DFT-r2SCAN run on TaSi2 (space group P6222), Pt migration by the vacancy mechanism, on Ta's site, paired with a vacancy of Ta finished: Bader charge of Pt (in the lowest state) = -1.18 e, magnetic moment of Pt (in the lowest state) = 0.0 μB, relaxation volume (in the lowest state) = -5.7 Å³, shortest Pt-Si distance (in the lowest state) = 2.52 Å, shortest Pt-Ta distance (in the lowest state) = 3.21 Å
r²SCAN on r²SCAN+rVV10 geometries run on pristine Pt(111), surface Pt atom (bonded to 9 Pt, and to O of the adsorbate; 0.1 Å above the adsorbate-free surface's top heavy atom; one of 5 alike) beside the adsorbed product of the step RuO4 → RuO3* + O*, coverage 0.94 × 10¹⁴ cm⁻² (remark: the program warned about the relaxation's electronic state; the product may have lower forms) finished: Bader charge of Pt (ground state) = 0.21 e, Bader charge of Pt (with the core hole, counting its charge) = 0.21 e, range of the initial-state Pt 4f7/2 shifts over the like atoms (highest less lowest) = 0.19 eV
r²SCAN+rVV10 run on one Pt atom on free-standing monolayer 1H-MoS2 with one S vacancy in the upper face, at 2% biaxial tension, where it lands from above finished: Bader charge of Pt = -0.42 e, Hirshfeld moment of Pt = 0.00 μB, net spin moment = 0 μB, shortest Pt-Mo distance = 2.61 Å
r²SCAN+rVV10 run on single Pt atom on free-standing graphene with a six-atom vacancy (one ring removed) whose 6 edge atoms are each terminated by one F, in its adsorbed configuration finished: Bader charge of Pt = 0.05 e, Hirshfeld moment of Pt = 0.00 μB, net spin moment = 0 μB, shortest Pt-C distance = 1.99 Å